TM gives TiPt4Se10 in P-3m1, no. 164 a DOS near EF (about ±0.4 eV) of 0.259 states/eV per atom.
DFT (r2SCAN) predicts that Pb substituting for In in D019 Ti3In in P63/mmc (1 in 6) has a DOS near EF (about ±0.4 eV) of 1.081 states/eV per atom.
DFT (r2SCAN) gives Pt5Cu2Ga in Pbam, no. 55 a DOS near EF (about ±0.4 eV) of 0.574 states/eV per atom.
HSEsol gives RhCoRu2Ni2 in Cm a DOS near EF (about ±0.4 eV) of 0.540 states/eV per atom, a degree of spin polarisation around EF of 2.29 % and a highest spin magnetic moment among all atomic sites of 2.261 μ_B.
hybrid DFT (HSE06) predicts that a neutral As vacancy (site 2 of 2) in La5YAs6 in C2/m, no. 12 (simulation box of 36 atoms) has a DOS near EF (about ±0.4 eV) of 0.214 states/eV per atom.
DFT (LDA) gives Pd incorporated on the Mo sublattice in A15 Mo3Pt in Pm-3n, no. 223 (4.17% Pd doping) (remark: doubtful) a DOS near EF (about ±0.4 eV) of 0.952 states/eV per atom.
r2SCAN+rVV10 predicts that B2 PdCu in Pm-3m has a DOS near EF (about ±0.4 eV) of 1.064 states/eV per atom.
DFT-PBEsol gives SrCo3Rh2P2 in Cm, no. 8 a DOS near EF (about ±0.4 eV) of 0.987 states/eV per atom, a polycrystalline shear modulus in the Voigt-Reuss-Hill approximation of 78.26 GPa, a polycrystalline Young's modulus (Hill) of 201.3 GPa, a highest Γ-point phonon frequency of the simulation cell of 427.9 1/cm, an E_mix (ref. SrRh5P2 and SrCo5P2, both Immm) of 16.61 meV per atom and a Poisson's ratio (Voigt–Reuss–Hill average) of 0.286.
DFT (r2SCAN) gives Li incorporated on the Pt sublattice in L12 FePt3 in Pm-3m, no. 221 (on 1 of 24 sublattice sites) (remark: not the ground state) a DOS near EF (about ±0.4 eV) of 0.720 states/eV per atom, a degree of spin polarisation around EF of -33.25 %, a net spin magnetization integrated over the cell of 36.62 μ_B and a highest spin magnetic moment among all atomic sites of 3.565 μ_B.
DFT-PBEsol predicts that C incorporated on the P sublattice in CaRhP in P2_13, no. 198 (on 1 of 8 sublattice sites) has a DOS near EF (about ±0.4 eV) of 0.379 states/eV per atom.
HISS gives Hf incorporated on the Ru sublattice in CsCl-type VRu (25% Hf doping) a DOS near EF (about ±0.4 eV) of 0.534 states/eV per atom.
HISS gives Ge incorporated on the C sublattice in CV2 in P-3m1, no. 164 (on 1 of 9 sublattice sites) a DOS near EF (about ±0.4 eV) of 0.354 states/eV per atom.